First-principles data

When magnesium(0001) (P63/mmc) on a tantalum diantimonide (10-1) (C2/m) substrate is calculated with r2SCAN+rVV10, the ideal work of separation is 1.07 J m⁻², the closest atomic contact across the interface is 2.72 Å and the contact potential difference V_CPD is -1.04 eV.
When titanium(10-10) (P63/mmc) on a Mg2NF(001) (I41/amd) substrate is calculated with r2SCAN+rVV10 (remark: this method failed a lab check: work of separation), the ideal work of separation is 2.17 J m⁻².
We ran r2SCAN+rVV10 on tin(100) (I41/amd) on a lanthanum(111) (Fm-3m) substrate and found that its ideal work of separation is 2.22 J m⁻², its closest atomic contact across the interface is 3.06 Å and its contact potential difference V_CPD is 0.704 eV.
We ran r2SCAN+rVV10 on C2/m In2Ge2O7(010) on P42/mnm GeO2(100) and found that its ideal work of separation is 0.678 J m⁻², its closest atomic contact across the interface is 1.82 Å and its interface dipole potential step ΔV is -0.933 eV.